Calculated properties

KCdSb [P6₃/mmc, No. 194] by r²SCAN+rVV10 with independent particles and HSE06's gap → high-frequency dielectric constant ε_∞ in the independent-particle approximation 10.59, spread of the absorption onset energy E_onset between polarisations 1.54 eV, theoretical maximum solar cell efficiency for a film 500 nm thick 26.4 %, absorption coefficient at 589 nm 11.88 per μm